compound; symmetry; theory; result
Cr3KO6; P2/m; r2SCAN+U; "largest site-resolved magnetic moment 2.16 Bohr magnetons; spontaneous magnetization 0.64 T; unsigned degree of spin polarisation at EF 100 %; lowest energy among non-FM spin configurations, referenced to FM 18 meV per magnetic atom"
RhCo4Fe4; P4/mbm; r2SCAN; "largest site-resolved magnetic moment 3.16 Bohr magnetons; spontaneous magnetization 2.25 T; unsigned degree of spin polarisation at EF 56 %; lowest energy among non-FM spin configurations, referenced to FM 62 meV per magnetic atom"
CoO2 (cobalt(IV) oxide); P-62c; r2SCAN+U; "largest site-resolved magnetic moment 2.83 Bohr magnetons; spontaneous magnetization 0.00 T; lowest energy among non-FM spin configurations, referenced to FM -591 meV per magnetic atom"
Mn2Y3K2Te8; P-3m1; PBE; "largest site-resolved magnetic moment 4.01 Bohr magnetons; spontaneous magnetization 0.19 T; unsigned degree of spin polarisation at EF 100 %; lowest energy among non-FM spin configurations, referenced to FM 19 meV per magnetic atom"